Ba1 O8 Rb2 W2 (space group R-3m, no. 166)
functional: r²SCAN
formation energy: -2.6 eV/atom